DFT results

formula, symmetry, system, functional, remark, result
N on As's site in free-standing monolayer arsenene (buckled honeycomb), -, -, r²SCAN+rVV10, not checked against measurements, "E_f(q = 0), N₂ gas and solid As references 1.73 eV; formation energy when neutral (with As from the monolayer itself and the rest from the elements) 1.82 eV"
gas-phase reaction MoOCl4 + SiF(OSiH3)3 → MoOCl3F + SiCl(OSiH3)3, -, second reactant: a molecular model of a fluoride; surface modeled: silica, transition-state theory with Eckart tunneling on PBE0-D3(BJ)//ωB97X-D3(BJ), not checked against measurements, log10 of the high-pressure-limit rate constant (cm³ molecule⁻¹ s⁻¹) at 100 °C -28.7; log10 of the high-pressure-limit rate constant (cm³ molecule⁻¹ s⁻¹) at 200 °C -26.0; log10 of the high-pressure-limit rate constant (cm³ molecule⁻¹ s⁻¹) at 300 °C -24.3; log10 of the high-pressure-limit rate constant (cm³ molecule⁻¹ s⁻¹) at 400 °C -23.0
a-Si₃N₄ with an areal density of 4.3 per nm² for NH₂ and 4.3 per nm² for NH, -, "reaction N-H* + HfCl4 → N-HfCl3* + HCl at a full inhibitor layer of benzoic acid (bound by PhCOOH + NH2* → C7H5O2* + NH3; 4.3 per nm²), surface cell area 1.16 nm², p = 10 Pa", transition-state theory on optB88-vdW//r²SCAN+rVV10, "not checked against measurements; from a constrained structure, not a true saddle; its edge-sharing tetrahedra may be unusually reactive; one patch of a glass that a learned potential made; the final products' energy is unknown; the slab has a lower form; with estimated vibrations", "log10(r_net / s⁻¹) per site at 150 °C, competing reactions neglected -34.7; log10(r_net / s⁻¹) per site at 250 °C, competing reactions neglected -28.5; log10(r_net / s⁻¹) per site at 350 °C, competing reactions neglected -24.2"
"Si(100)-2×1 surface saturated with H–Si–Si–NH₂ dimers, all oriented the same way within a row", -, "Cl atom (in ClH2Si; bonded to Si) of reacted SiH2Cl2 (split into ClH4NSi (with NH2 from the slab, with no bond to the surface) and Cl (on Si)), coverage = 0.85/nm2", PBEsol ΔSCF on r²SCAN+rVV10 geometries, not checked against measurements; other products may be lower, Cl 2p3/2 binding energy minus that of Cl bonded to Si in gaseous SiH₂Cl₂ -2.54 eV
"P21/c Hf₀.₅Zr₀.₅O₂ with 3.12% of the cations replaced by Ca, charge-balanced by O vacancies at 1.56% site concentration", -, "coherent with the (111) plane of the polar phase at +2% biaxial strain, in its own most stable orientation, one SQS supercell (Zr₁₆Hf₁₅CaO₆₃)", DFT-LDA, not checked against measurements, shortest edge length of the pseudo-cubic unit cell 4.914 angstrom; middle pseudocubic lattice parameter 5.067 angstrom; longest pseudocubic lattice constant 5.286 angstrom
Ge monovacancy in free-standing puckered GeSe monolayer, -, -, rev-vdW-DF2, not checked against measurements, "formation energy when neutral (from diamond-structure Ge) 0.97 eV; E_f (q = 0, Ge-rich) 0.97 eV; E_f (q = 0, Se-rich) 0.68 eV"
"HfBr₄(ads) on TiN(111) with oxygen termination (1 ML, next nitrogen sites) and an H:O ratio of 1:3 in the terminating layer, H being bound to O", -, "molecular adsorption, coverage 1.08 nm⁻²", vdW-DF2, an idealized termination, minimum Hf-O distance between adsorbate Hf and surface O 2.08 angstrom
[SbF₄(OH)₂]⁻(aq), -, "octahedral structure, 2S + 1 = 1", ωB97M-V/SMD//B3LYP-D4 with 12 explicit outer waters, -, net IAO charge on the outer-sphere waters -0.10 e
gaseous MgI(OH), -, name: hydroxoiodomagnesium, binary-encounter-Bethe (BEB) theory on Hartree-Fock orbitals with an ωB97M-V threshold, not checked against measurements, total electron ionization cross section at 10 eV 0.128 Å²; total electron ionization cross section at 12 eV 1.14 Å²; total electron ionization cross section at 15 eV 3.06 Å²; total electron ionization cross section at 20 eV 5.51 Å²; total electron ionization cross section at 30 eV 8.21 Å²; total electron ionization cross section at 50 eV 9.77 Å²
amorphous InGaZnO4 (cooled at 270 K/ps), -, "Zn atom (bonded to 4 O; 3.74 Å from the defect) at an O vacancy (charge +2; the missing O was bonded to 1 In and 2 Zn; nearest metals Zn at 1.9 Å, Zn at 2.3 Å, In at 2.4 Å, Zn at 3.3 Å and In at 3.3 Å)", r2SCAN meta-GGA, such values missed their lab check; a learned potential made the glass, C_Q(⁶⁷Zn) -21.2 MHz; electric field gradient asymmetry parameter 0.56
α-cristobalite SiO₂(101) with 4.9 single Si-OH groups per nm², -, "reaction O-Sn(NMe2)3* → O-SnH(NMe2)2* + MeN=CH2 (β-hydride elimination; following O-H* + Sn(NMe2)4 → O-Sn(NMe2)3* + HNMe2; the grafted Sn is bonded to one O of the surface), surface cell area 1.63 nm²", r²SCAN+rVV10, not checked against measurements; other bonds change too, "overall reaction energy, products separated 1.44 eV; reaction energy, final state = products on the surface before desorption 0.47 eV; desorption energy E_des (gaseous product) 0.97 eV"
NbSi₂(101̄2) slab with one P atom substituted at the Nb site 3.3 Å below its Si-terminated surface, -, P shifts off the site during geometry optimization, rev-vdW-DF2, "this method missed its lab check on pure metals; metastable, as a structure with a displaced host atom lies lower", formation energy of substitutional P at the Nb site relative to PH₃(g) − 3/2 H₂(g) and Nb(s) 2.99 eV
gas-phase dissociative ionization e⁻ + InMe(AsH3) → InMe + AsH3⁺ + 2 e⁻, -, -, CCSD(T)//ωB97X-D3(BJ), not checked against measurements, thermodynamic threshold energy at 0 K 9.79 eV
the gas-phase dissociative ionization e⁻ + SbCl2(OMe) → SbCl2⁺ + OCH3 + 2 e⁻, -, -, ωB97M-V//ωB97X-D3(BJ), not checked against measurements, thermodynamic threshold energy at 0 K 11.38 eV
gas-phase dissociative ionization e⁻ + Nb(NtBu)(NEt2) → Nb(NtBu) + NEt2⁺ (rearranged) + 2 e⁻, -, -, r²SCAN-D4//ωB97X-D3(BJ), not checked against measurements; a ground state's spin is unsure, thermodynamic threshold energy at 0 K 8.42 eV
CoSi2, Fm-3m, "free-standing 1.24 nm thick (100) film, 9 atomic layers, both faces Si-terminated, with 7.1 F atoms/nm² adsorbed in an ordered layer on the top face, 300 K, current along [001]", PBEsol on rescaled r²SCAN geometries, not checked against measurements, ballistic conductance per unit width 12.6 G₀/nm; specific ballistic conductance Gb/A 0.786 ×10¹⁵ S/m²; Sharvin conductance per unit area relative to the bulk value 0.975; (σ/τ)/(σ/τ)_bulk at equal constant τ 0.737; ballistic conductance relative to the clean film along the same crystal direction 0.846
gas-phase reaction [ZrH4]2 → 2 ZrH4, -, -, a collision-limit estimate on ωB97M-V//PBE0-D3(BJ), not checked against measurements, log₁₀ of the upper-bound high-pressure-limit rate coefficient in s⁻¹ at 200 °C -2.4; log₁₀ of the upper-bound high-pressure-limit rate coefficient in s⁻¹ at 300 °C 0.9; log₁₀ of the upper-bound high-pressure-limit rate coefficient in s⁻¹ at 400 °C 3.1
reaction HiPr-amd* → iPr-amd* + H* on Co(0001), -, "HiPr-amd: N,N'-diisopropylacetamidine, iPr-amd: N,N'-diisopropylacetamidinate", harmonic transition-state theory on r²SCAN+rVV10//rev-vdW-DF2, the same calculation in rev-vdW-DF2 missed its lab check on barriers, "log10(k1/s⁻¹), forward step, T = 200 °C 9.9; log10(k1/s⁻¹), forward step, T = 300 °C 10.6; log10(k1/s⁻¹), forward step, T = 400 °C 11.1; log10 of the reverse reaction rate per site in s⁻¹ at unit coverages and 300 °C 2.9; log10 γ at 300 °C, γ = reaction probability per gas-surface collision 0.0"
clean RuAl(110) surface, -, "C atom (bonded to H and 2 C; one of 2 alike) of intact adsorbed NiCp2, coverage = 1.00/nm2", PBEsol ΔSCF on r²SCAN+rVV10 geometries, "not checked against measurements; partly dissociated, with a bond stretched by over 18%", XPS chemical shift of C 1s vs. C bonded to 4 H in CH₄(g) (adsorbate-free surface work function added) -2.19 eV
polar orthorhombic (Pca21) ZrO2 with Ca on 3.12% of the cation sites and compensating vacancies on 1.56% of the O sites, -, "clamped to the polar phase's (001) plane at -3% biaxial strain, in its own lowest orientation, one quasi-random Zr31CaO63 cell", HSE06 on r²SCAN+rVV10 geometries, not checked against measurements, relative energy (polar Pca2_1 film = 0) -56.1 meV per formula unit
non-crystalline In-Ga oxide of metal composition In:Ga = 1:2, -, "Ga atom (bonded to 5 O; 3.78 Å from the defect) at an O vacancy holding two H (charge +2; as one H on metal and a hydroxyl; the missing O was bonded to 4 Ga; nearest metals Ga at 1.8 Å, Ga at 2.0 Å, Ga at 2.2 Å, Ga at 2.2 Å and Ga at 3.3 Å)", HSE06 on r²SCAN geometries, such values missed their lab check; a learned potential made the glass, C_Q (e²qQ/h) of ⁷¹Ga -13.7 MHz
"aluminum–gallium co-doped tetragonal ZrO₂ (P42/nmc), on 6.25% and 6.25% of cation sites respectively, with 3.12% of O sites vacant as compensation", -, "stress-free, Zr₂₈Al₂Ga₂O₆₂ SQS supercell, one configuration", HSE06 on r²SCAN+rVV10 geometries, "the same calculation in r2SCAN+rVV10 missed its lab check; the polar phase is strongly distorted; the tetragonal cell is distorted, and is tetragonal only on average", E − E_Pca2_1 -18.2 meV per formula unit
3C-SiC (F-43m) with As on 3.12% of the C sites (1.5×10²¹ cm⁻³), -, "periodic array of neutral dopants, at the undoped r2SCAN lattice, no spin-orbit coupling", r2SCAN meta-GGA, the same calculation in HSE06 missed its lab check; the Fermi level is uncertain, Fermi level position above the VBM 2.139 eV
gas-phase cleavage of SnF(NH₂)₂⁺ into SnF(NH₂) and NH₂ with charge retention on NH₂, -, -, ωB97M-V//ωB97X-D3(BJ), not checked against measurements, dissociation energy (T = 0 K) 4.67 eV